Calculated properties

Calculations on a surface Ni atom (bonded to H and 9 Ni, and to Si of the adsorbate; 0.1 Å above the adsorbate-free surface's top heavy atom; one of 3 alike) beside the adsorbed product of the step SiH4 → SiH3* + H* on bare Ni(111) surface (coverage 1.20 per nm²) with RPBE ΔSCF on r2SCAN+rVV10 geometries (remark: its lab check passed, but had no case like this; the product may have lower forms; about the mean of a spin-split line) yield a Ni 2p3/2 BE shift from the substrate signal of 0.44 eV.

With RPBE ΔSCF on r2SCAN+rVV10 geometries, we obtain for a surface Ni atom (bonded to 4 Si, and to C and Co of the adsorbate; 0.1 Å above the adsorbate-free surface's top heavy atom) beside intact adsorbed CoCp(CO)2 on pristine (010) facet of Pnma NiSi (smallest lattice constant b) (coverage 0.89 per nm²) (remark: its lab check passed, but had no case like this; the thin slab distorts; the surface is metastable, as it has a lower form; partly dissociated, with a bond stretched by over 18%) a Ni 2p3/2 BE shift from the substrate signal of -0.66 eV.